r2SCAN run on Ba5NiBi2 (Pbam) finished: density = 5.84 g/cm³, energy above competing phases = 56 meV/atom, cohesive energy = 3.14 eV/atom, states at Fermi level = 0.38 per eV per atom
r2SCAN run on LaBiO4 (C2/c) finished: density = 7.67 g/cm³, energy above competing phases = 18 meV/atom, cohesive energy = 5.09 eV/atom
r2SCAN run on Lu2O2Te (Pnma) finished: density = 9.12 g/cm³, energy above competing phases = -72 meV/atom, cohesive energy = 6.49 eV/atom
r2SCAN run on Be2MnN2 (P-3m1) finished: density = 4.23 g/cm³, energy above competing phases = 135 meV/atom, cohesive energy = 4.95 eV/atom